Simulation summary

compound; space group; system; theory; remark; result
a-Al2O3 slab with 7.2 surface OH per nm²; -; "reaction [C4H12NSi]* + Mo(MeCp)(CO)2(NO) → [C4H12NSi]Mo(MeCp)(CO)(NO)* + CO (Mo(MeCp)(CO)2(NO) = dicarbonyl(methylcyclopentadienyl)(nitrosyl)molybdenum) at a full inhibitor layer of bis(dimethylamino)dimethylsilane (bound by SiMe2(NMe2)2 + H* → SiC4H12N* + C2H7N; 1.8 per nm²), less one molecule per cell,, slab cell with a surface area of 1.11 nm²"; HSE06-D3(BJ)//r2SCAN+rVV10; "not checked against measurements; an unconfirmed saddle; one patch of a glass that a learned potential made; the slab has a lower form"; "transition-state energy (relative to the separated reactants) 1.11 eV; activation barrier (from the adsorbed state) 2.21 eV"
diffusion of the Al vacancy along the Σ5 (210)[001] symmetric tilt grain boundary in L12 Al3Sc; -; -; PBEsol; not checked against measurements; segregation energy from the same defect in bulk Al3Sc (negative if bound) -0.89 eV
4H-SiC; P63mc; As on Si's site next to interstitial O, 4H polytype, charge 0, spin 1/2, on the quasi-cubic site of Si, about C1 symmetry, nucleus: C with 4 Si at 1.89 Å, 3.51 Å from the atom with the most spin; HSE06; "this charge is never the stable one; probably depends on the cell's size"; "principal ¹³C hyperfine value (smallest in size) 33.3 MHz; principal ¹³C hyperfine value (middle in size) 33.4 MHz; principal ¹³C hyperfine value (largest in size) 33.5 MHz; core-polarization part of the isotropic ¹³C hyperfine coupling 1.00 MHz"
non-crystalline In–Ga–Zn oxide with [In]:[Ga]:[Zn] = 1:2:1; -; "O atom (bonded to 1 In, 1 Ga and 1 Zn; 3.47 Å from the defect) at an O vacancy holding one H (charge +1; as H on metal; the missing O was bonded to 2 In and 1 Ga; nearest metals In at 2.0 Å, In at 2.1 Å, Ga at 3.0 Å, In at 3.3 Å and Zn at 3.3 Å)"; r²SCAN; "not checked against measurements; a learned potential made the glass; without the cell's charged background, about 0.2 eV higher per unit of positive charge; with the core hole its sign may differ"; "initial-state O 1s binding-energy shift (relative to its element's mean in the defect-free film) -0.25 eV; initial-state O 1s binding-energy shift (relative to the same atom without the defect) 0.13 eV"
F⁺ fragment ion production via e⁻ + InFCl → InCl + F⁺ + 2e⁻ in the gas phase; -; -; B2GP-PLYP-D3(BJ)//ωB97X-D3(BJ); not checked against measurements; thermochemical threshold energy at 0 K 19.96 eV
a free-standing (-101) film of 8 cation layers cut from monoclinic (P21/c) ZrO2; -; with 4 H2O taken up on each face per 35 Å² cell; r2SCAN+rVV10; not checked against measurements; "mean bond length of O bound to 3 cations (at the surface) 2.11 Å; mean Bader charge of O bound to 3 cations (at the surface) -1.31 e; mean bond length of OH bound to 1 cation (at the surface) 2.16 Å; mean Bader charge of OH bound to 1 cation (at the surface) -0.71 e; mean bond length of OH bound to 2 cations (at the surface) 2.26 Å; mean Bader charge of OH bound to 2 cations (at the surface) -0.72 e"
zincblende boron monophosphide; -; substitutional nickel on the boron site (Ni_B); r2SCAN with HSE06 band edges; this method missed its lab check; highest stable charge 1 e
gas-phase bond fission of IrCl(PF3)2 yielding Ir(PF3)2 + Cl; -; -; B2GP-PLYP-D3(BJ)//ωB97X-D3(BJ); not checked against measurements; bond dissociation energy at 0 K 4.49 eV
(OH + H)/AlN(10-10) at full coverage (one OH atop each surface Al, one H atop each surface N); -; band of the torsion of OH bonded to Al (6 modes per cell), A_cell = 0.9 nm²; PBEsol; less sure, as it couples to atoms that were held; harmonic wavenumber (intensity-weighted mean) 512 cm-1
an N dangling bond (backed by three Ga) near the interface of SiO2 on the polar faces of GaN; -; 0.8 Å into the GaN from interface 2, the N face, (000-1), of GaN against SiO2, total charge 0, reaction: N• + H2 → N-H + H; RPBE; "one path at one site in one model; not checked against measurements"; "energy of the final state relative to the neutral dangling bond alone and H2 in the gas 0.53 eV; reaction energy from separated reactants to separated products -0.03 eV"
Sr2Cu6P5; I4/mmm; crystal structure from r2SCAN; r2SCAN + SOC; -; mean Fermi velocity 5.75 ×10⁵ m/s
reaction Ni(CH2CHCH2)(Cp)* → Ni(CH2CHCH)(Cp)* + H* on Ni(111); -; -; r2SCAN+rVV10//rev-vdW-DF2; "the same calculation in rev-vdW-DF2 missed its lab check; the barrier may be too low, as DFT didn't follow the whole path"; "activation barrier from the adsorbed reactant 0.51 eV; energy of the transition state relative to the gas-phase reactant -0.67 eV"
tetragonal palladous oxide; P42/mmc; -; rev-vdW-DF2; -; "shortest O-O distance 2.697 Å; shortest O-Pd distance 2.040 Å; shortest Pd-Pd distance 3.062 Å"
amorphous In-Ga oxide (In:Ga = 1:2); -; "O atom (bonded to 3 Ga; 2.46 Å from the defect) at an O vacancy (charge 0; the missing O was bonded to 2 In and 2 Ga; nearest metals Ga at 1.8 Å, In at 1.8 Å, Ga at 2.2 Å, In at 2.8 Å and Ga at 3.5 Å)"; HSE06 on r2SCAN geometries; "such values missed their lab check; a learned potential made the glass; includes a lasting rearrangement of the glass"; quadrupole coupling C_Q of ¹⁷O 3.50 MHz
t-Hf0.5Zr0.5O2 (100) slab in vacuum (P42/nmc, 8 cation layers); -; top and bottom each with 1 replacement(s) of one O by 2 F per 37 Å² cell, alternating atomic layers of Hf and Zr, (hkl) in the 3.6 × 3.6 × 5.2 Å setting; r2SCAN on r2SCAN+rVV10 geometries; "not checked against measurements; it may have no barrier to the lower form; only metastable"; "surface energy (mean of both faces, relative to the crystal and free HF and H2O at 0 K) 0.27 J/m²; energy relative to the bulk monoclinic (P21/c) phase and free HF and H2O at 0 K 192.6 meV per cation; magnitude of the difference between its faces' vacuum levels 0.00 eV"
monoclinic HfO2; P21/c; Ti on Hf's site, net spin 1 μB at charge +1 and 0 μB at charge 0; DD-r2SCAN; the host itself traps this carrier about as well; "transition level above valence band (+1/0) 0.81 eV; transition level below conduction band (+1/0) 5.77 eV"
hydrogenated amorphous silicon carbonitride (a-SiCN:H, 39 at.% H, Si36N22C28H54 cell); -; reaction Si-C + HF → Si-F + H-C of one molecule with one Si-C bond, at one 1.89 Å bond picked for a low product, with the attacked Si bonded to 1 H, 1 N and 2 C, and the leaving C to 1 H and 3 Si at angles of 90°, 110° and 146° to the bond, at the transition state; r2SCAN+rVV10; the glass is a bond-switching model; "imaginary wavenumber with the rest of the glass held still 325 cm-1; distance from the attacked Si to the leaving C 2.12 Å; distance from the attacked Si to the molecule's F 2.12 Å; distance from the molecule's F to the transferred H 1.36 Å; distance from the leaving C to the transferred H 1.21 Å"
wurtzite-type GaN(0001) layer contacted on both sides by grounded NiAl(110) electrodes; -; thickness = 8 cation planes, misfit strain applied to the CsCl-type NiAl electrodes, abrupt interfaces and a single domain assumed; r2SCAN+rVV10; "this method missed its lab check; a band edge is near the Fermi level in r2SCAN+rVV10, so carriers may spill into the film; includes any change in the interface's bonding"; "change in the electron barrier on polarization switching (pointing away from the electrode minus toward it) -0.85 eV; change in the electron barrier on polarization switching (pointing away from the electrode minus toward it, scaled to a thick film) -0.83 eV; effective screening length -0.027 Å"
an O vacancy near the interface of amorphous Al2O3 on amorphous SiO2; -; 2.1 Å into the amorphous Al2O3 from interface 1, total charge +1, reaction: H in the O vacancy → the vacancy + H on a nearby anion; HISS; "one path at one site in one model; not checked against measurements"; forward barrier 3.25 eV
polar orthorhombic (Pca21) Hf0.5Zr0.5O2 with Si on 3.12% of the cation sites; -; stress-free, one quasi-random Zr16Hf15SiO64 cell, uniform polarization reversal with oxygen crossing the cation planes, through Pbcm; PBEsol; "the same calculation in r2SCAN+rVV10 missed its lab check; real films switch at far lower fields"; "intrinsic coercive field from the path's steepest slope (forward) 22.9 MV/cm; intrinsic coercive field from the path's steepest slope (backward) 18.8 MV/cm"
Ti(NH2)Br* + H* → Ti(NH2)* + HBr* on TiN(100) (N/Ti termination); -; -; harmonic transition-state theory on RPBE//rev-vdW-DF2; "freeing the products takes more than this barrier; a lower minimum lies just before the saddle; a reactant or product has no intact minimum"; "log10 of the forward rate constant in s⁻¹ (200 °C, per site at unit coverages) -14.7; log10 of the forward rate constant in s⁻¹ (300 °C, per site at unit coverages) -9.8; log10 of the forward rate constant in s⁻¹ (400 °C, per site at unit coverages) -6.3"
Ru(0001)/O/Ru(0001) sandwich (hcp Ru, 45.6 O atoms per nm²); -; sequence from the lowest layer up, close-packed atomic rows parallel to each other; RPBE; "the same calculation in r2SCAN missed its lab check; an idealized interface; the parted faces rebuild; a small or negative work is unsure; a lower structure may exist"; work of separation (at the weakest cut) 0.10 J/m²
BaMgGe; P4/nmm; r2SCAN structure; PBEsol; -; "ballistic conductance per area (across the (001) plane) 0.0439 ×10¹⁵ S/m²; ballistic conductance per area (across the (100) plane) 0.0724 ×10¹⁵ S/m²; ballistic conductance per area (across the (110) plane) 0.0710 ×10¹⁵ S/m²; ballistic conductance per area (across the (101) plane) 0.0654 ×10¹⁵ S/m²; ballistic conductance per area (across the (111) plane) 0.0682 ×10¹⁵ S/m²"
clean Si(001)-(2×1); -; reaction H2O(g) → OH* + H* (dissociative adsorption) at the two atoms of one dimer (bare Ge and bare Ge), lateral cell area of 2.36 nm²; HSE06-D3(BJ)//r2SCAN+rVV10; "not checked against measurements; the adsorbed state is at another site"; adsorption energy before reaction (negative if bound) -0.87 eV